Simulation summary

PET-OMAD-S (machine-learned potential) run on KZnSb (No. 194) finished: bulk modulus = 27 GPa